[HSE06//r²SCAN+rVV10] bare 2×2-reconstructed Si(111) containing adatoms and rest atoms, following iodine adsorption to 5.2 × 10¹⁴ cm⁻², 1.53 nm² surface cell (remark: a rebuilt layer, which a real surface needn't reach; r2SCAN+rVV10 missed its lab check on level shifts): E_HOMO of the slab's top half (vs. vacuum level) = -5.67 eV, LUMO level of the upper half of the slab relative to vacuum = -4.07 eV
[r²SCAN+rVV10] pristine 4H-SiC(11-20) slab after HCl adsorption at 14.9 per nm², 1.07 nm² surface cell (remark: a rebuilt layer, which a real surface needn't reach; this method missed its lab check on level shifts): E_HOMO of the slab's top half (vs. vacuum level) = -7.27 eV, LUMO level of the upper half of the slab relative to vacuum = -3.84 eV
[HSE06//r²SCAN+rVV10] Ge(111), with one H on each top Ge atom, after replacing 7.2 H per nm² by Br, 1.25 nm² cell (remark: r2SCAN+rVV10 missed its lab check on level shifts): E_HOMO of the slab's top half (vs. vacuum level) = -5.92 eV, LUMO level of the upper half of the slab relative to vacuum = -4.86 eV
[HSE06//r²SCAN+rVV10] initially bare wurtzite ZnO(10-10), after adsorbing 6.0 H per nm², 1.34 nm² cell: E_HOMO of the slab's top half (vs. vacuum level) = -7.43 eV, LUMO level of the upper half of the slab relative to vacuum = -4.55 eV
[HSE06//r²SCAN+rVV10] restructured clean m-ZrO2(001) after adsorption of 11.2 HCl molecules per nm², 1.07 nm² surface cell (remark: a rebuilt layer, which a real surface needn't reach): E_HOMO of the slab's top half (vs. vacuum level) = -8.89 eV, LUMO level of the upper half of the slab relative to vacuum = -4.34 eV
[r²SCAN+rVV10] InP(110) + 24.5 O/nm² (adsorbed on the bare surface), 1.47 nm² surface cell (remark: a rebuilt layer, which a real surface needn't reach; this method missed its lab check on level shifts): E_HOMO of the slab's top half (vs. vacuum level) = -7.24 eV, LUMO level of the upper half of the slab relative to vacuum = -5.65 eV
[r²SCAN+rVV10] GaAs(110) + 17.7 Cl/nm² (adsorbed on the bare surface), 1.35 nm² surface cell (remark: a rebuilt layer, which a real surface needn't reach; this method missed its lab check on level shifts): E_HOMO of the slab's top half (vs. vacuum level) = -7.12 eV, LUMO level of the upper half of the slab relative to vacuum = -5.78 eV